DFT results

When cesium rubidium calcium arsenide (CsRb$_{4}$Ca$_{2}$As$_{3}$) (I4/mmm, tetragonal) is calculated with AM05, the mixing enthalpy with respect to I4/mmm Rb$_{5}$Ca$_{2}$As$_{3}$ and I4/mmm Cs$_{5}$Ca$_{2}$As$_{3}$ is 1.109 meV/atom.